DFT results

low-density amorphous structure of InGaZnO4 at 4.75 grams per cubic centimetre, hydroxyl's H at an O vacancy holding two H (charge +2); HSE06 on r2SCAN geometries (remark: such values missed their lab check, which had only other elements; a learned potential made the glass; some sites include a lasting rearrangement of the glass); size of the quadrupole coupling C_Q of ²H (mean over 8 sites): 0.277 MHz; size of the quadrupole coupling C_Q of ²H (lowest of 8 sites): 0.186 MHz; size of the quadrupole coupling C_Q of ²H (highest of 8 sites): 0.307 MHz; scatter (1σ) of the size of the quadrupole coupling C_Q of ²H (over 8 sites): 0.041 MHz